DFT results

| crystal | symmetry | method | remark | density of states within about 0.2 eV of the Fermi level [states/eV per atom] |
|---|---|---|---|---|
| Ca2InBi5 | I4/mmm | MS-PBEl | - | 0.502 |
| Ta$_{4}$Mo$_{2}$C$_{3}$ | P3m1, #156 | DFT-PBEsol | doubtful: the average over energy may be far from the value at the Fermi level itself, and can even change the other way | 0.344 |